A neutral Zn vacancy (site 3 of 4) in Mg4Zn4S7Se (Pm) (32-atom cell) was studied in SCAN+rVV10, where its net spin magnetic moment per cell equals 1.999 μ_B and its largest local spin magnetic moment μ_spin equals 0.350 μ_B.